SG4 predicts that RaPtCl6 in R-3m (+1.5% biaxial strain in the (0001) plane, other dimensions held) has a median of the energy distribution of optical transitions of 6.071 eV, a strain energy of 0.537 meV atom⁻¹ and a half-trace of the in-plane stress tensor (compression negative) of 0.350 GPa.
SevenNet-0 (machine-learned potential) predicts that Co1 Nb1 Pt2 in P4/mmm has a ΔE_f of -0.5 eV atom⁻¹.
PBEsol gives B2 C1 U1 in R-3m a cell volume per atom of 11 A^3/atom.
HSE06 gives HfNb2In in P4/mmm a near-Fermi-level density of states (DOS, window half-width ≈ 0.2 eV) of 0.706 states/eV per atom.